DFT results

Ba16O32Sn7Ti(20-1) (C2/m) | r2SCAN | E_surf: 0.53 J/m2